formula	system	theory	mean Bader charge of Nb [e]	mean Bader charge of Zr [e]	mean Bader charge of Ca [e]	mean Bader charge of O [e]
calcium and niobium co-doped tetragonal-phase ZrO2 (P42/nmc), at 3.12% and 6.25% of cation sites, respectively	stress-free, one quasi-random Zr29Nb2CaO64 cell	r2SCAN+rVV10	2.84	2.70	1.59	-1.34